DFT results

When HgIn4As4Se in #160 is calculated with r2SCAN, the cell volume per atom is 28.7 Å^3/atom.
When Rb2MoOBr5 in #107 (using the Cs2MoOBr5 cell parameters) is calculated with PBEsol (remark: without LO-TO splitting), the highest optical phonon frequency at Γ is 961 cm⁻¹.
We ran LDA on Mg2PbI6 in C2/m and found that its E_form is -1.25 eV per atom.
When Li3TaSSe3 in #160 is calculated with MACE-MPA-0+D3(BJ) (machine-learned potential), the elastic stiffness coefficient c44 is 12.06 GPa, the Poisson's ratio ν_H in the Hill approximation is 0.273, the isotropic aggregate V_P is 2.555 km s⁻¹, the transverse wave speed c_T in a polycrystalline solid is 1.427 km s⁻¹ and the Debye temperature derived from elastic moduli is 155.0 K.
We ran MACE-MPA-0 (machine-learned potential) on MoNi in #51 and found that its E_form is -0.02 eV per atom.
We ran PET-MAD-S 1.6 (machine-learned potential) on Sc2AgZn in #123 and found that its cell volume per atom is 19.4 Å^3/atom.
When ordered Al0.5Ga0.5Sb in #160 (superlattice period 1 + 1) is calculated with PET-MAD-S 1.6 (machine-learned potential), the cell volume per atom is 29.2 Å^3/atom.
We ran r2SCAN on CsKTiF6 in P312 (on the lattice of CsKZrF6) (remark: without LO-TO splitting) and found that its highest optical phonon frequency at Γ is 581 cm⁻¹.